Calculated properties

- 3C-silicon carbide, nearest-neighbor V(C)–V(C) pair, 3C phase, +1 charge state, spin-1/2 state, near-Cs symmetry: HSE06 hybrid DFT net spin magnetization summed over all C sites 0.35 electrons, net spin magnetization summed over all Si sites 0.65 electrons